Calculations on an O atom (bonded to 2 Ga and 2 Zn; 3.75 Å from the defect) at an O vacancy with one H 2.4 Å away (charge -1; as H on metal; the missing O was bonded to 3 Ga; the metals nearest to the vacant site are Ga at 1.5 Å, Ga at 1.7 Å, Ga at 2.1 Å, Ga at 3.1 Å and Zn at 3.4 Å) in amorphous Ga-Zn-O with Ga:Zn = 5:1 with r²SCAN (remark: such values missed their lab check; a learned potential made the glass; metals trap two of the electrons; the sign means little, as η is near 1) yield a ¹⁷O quadrupole coupling C_Q (eQV_zz/h) of -2.79 MHz and an EFG asymmetry parameter η of 0.93.

With transition-state theory on r2SCAN+rVV10, we obtain for the reaction O-SiH2(NMe2)* + H2O → O-SiH2(OH)* + HNMe2 (co-reactant's ligand exchange; following O-H* + SiH2(NMe2)2 → O-SiH2(NMe2)* + HNMe2; the grafted Si is bonded to one O of the surface) on α-cristobalite SiO2(101) surface with 4.9 single silanol groups/nm² (1.63 nm² cell) (remark: this method missed its lab check on barriers) a lg(r/s⁻¹) per vacant site for reaction from the gas phase at 100 °C and 1 Torr of 2.1, a lg(r/s⁻¹) per vacant site for reaction from the gas phase at 200 °C and 1 Torr of 1.8, a lg(r/s⁻¹) per vacant site for reaction from the gas phase at 300 °C and 1 Torr of 1.6, a lg(r/s⁻¹) per vacant site for reaction from the gas phase at 400 °C and 1 Torr of 1.5, a log10 of the rate constant (s⁻¹) for reaction from the adsorbed state at 100 °C of 4.2 and a log10 of the rate constant (s⁻¹) for reaction from the adsorbed state at 200 °C of 5.7.

Calculations on the C_Al-Zr_Al associate in sapphire (aluminium oxide) (charge +1, spin 1/2, about C3 symmetry, nucleus: Al with 6 O at 1.84 to 1.96 Å, 2.96 Å from the atom with the most spin, mean of 3 alike) with DD-PBE0 on HSE06 geometries (remark: this charge is never the stable one) yield a ²⁷Al CQ of 5.46 MHz and a ∫(ρ↑ − ρ↓) dV over the atom's Voronoi cell of 0.003 electrons.

Calculations on C on B's site next to Mg on B's site in BN [F-43m] (in its lowest form at each charge) with HSE06 (remark: not checked against measurements) yield a hydrostatic strain-induced shift in formation energy for charge state q = -2 at ΔV/V = -1.5%, with EF at the valence band maximum of 532 meV, a hydrostatic strain-induced shift in formation energy for charge state q = -2 at ΔV/V = +1.5%, with EF at the valence band maximum of -528 meV, a ΔEf at +2% biaxial strain in the (001) plane, lowest-energy defect orientation, q = -2, EF = E_VBM of -1586 meV, a change in defect formation energy at -1% strain under uniaxial stress along [110] for charge state -2, most favorable orientation, Fermi level at the VBM of 48 meV and a change in defect formation energy at +1% strain under uniaxial stress along [110] for charge state -2, most favorable orientation, Fermi level at the VBM of -469 meV.